[HISS] Si vacancy near the interface of nitrided SiO2 on Si0.75Ge0.25(110) strained to Si, 2.7 Å into the Si0.75Ge0.25 from interface 1, at a site bonded to 2 Ge + 2 Si (remark: one site in one model; shallow levels aren't counted; a nearby site is lower; a lower state of another sort isn't counted; the defect moves or rebonds away from this site; includes a wider rearrangement of the stack; its rebonding leaves an atom further out short of a bond): energetically favoured charge state with EF at the top of the Si₀.₇₅Ge₀.₂₅ valence band = 1 e, charge state with the lowest formation energy for EF at the CBM of Si₀.₇₅Ge₀.₂₅ = -1 e
[HSE06] Ti on Si's site with added H near the interface of HfO2/SiO2 on Si0.75Ge0.25(001) strained to Si, 3.2 Å into the Si0.75Ge0.25 from interface 1, the upper (001) face of Si0.75Ge0.25 against SiO2 (remark: one site in one model; shallow levels aren't counted; the passivant doesn't stay bonded at the defect; includes a wider rearrangement of the stack): energetically favoured charge state with EF at the top of the Si₀.₇₅Ge₀.₂₅ valence band = 1 e, charge state with the lowest formation energy for EF at the CBM of Si₀.₇₅Ge₀.₂₅ = -1 e
[TASK] Zn on Si's site near the interface of pseudomorphic Si0.75Ge0.25 on Si(001), 2.0 Å into the Si0.75Ge0.25 from interface 1, at a site bonded to 4 Si (remark: one site in one model; shallow levels aren't counted): energetically favoured charge state with EF at the top of the Si₀.₇₅Ge₀.₂₅ valence band = -1 e, charge state with the lowest formation energy for EF at the CBM of Si₀.₇₅Ge₀.₂₅ = -2 e